With HSE06 (relaxed in HSE06), we obtain for hydrogen interstitial defect in amorphous In-Ga-Zn oxide of metal composition In:Ga:Zn = 1:1:4 (remark: a learned potential made the glass; not checked against measurements; the RPA puts such levels lower in energy; some of its traps are shallow in r2SCAN, and may ionise in a larger cell) a standard deviation of the (+1/-1) charge transition level over sites of 0.21 eV and a std. dev. of ε(+1/-1) across sites, each charge state taken after any hop to lower energy of 0.23 eV.

With PBEsol ΔSCF on r2SCAN+rVV10 geometries, we obtain for an O atom (bonded to C and Hf, and to W of the surface; one of 3 alike) of intact adsorbed Hf(OMe)4 on clean W(110) surface (adsorbate coverage of 0.88 per nm²) (remark: not checked against measurements) a core-level O 1s binding-energy shift (relative to O bonded to C and Hf in gaseous Hf(OMe)4, after adding the adsorbate-free surface's work function) of -0.24 eV.